| compound | system | theory | remark | Ir 4f7/2 BE (vs. EF, one-point calibration to experiment) [eV] | XPS chemical shift of Ir 4f7/2 from the substrate component [eV] |
|---|---|---|---|---|---|
| Ir(111) surface with a 1/4 ML (2×2) oxygen overlayer in fcc hollow sites | surface Ir atom (bonded to O and 9 Ir, and to C of the adsorbate; 1.0 Å below the adsorbate-free surface's top heavy atom) beside the adsorbed product of the step Pt(MeCp)Me3 → C9H15Pt* + H* (Pt(MeCp)Me3 dissociates at a C-H bond of the ring's methyl), surface concentration Γ = 0.98 nm⁻² | PBEsol ΔSCF on r2SCAN+rVV10 geometries | its lab check passed, but had no case like this; the product may have lower forms | 60.85 | 0.04 |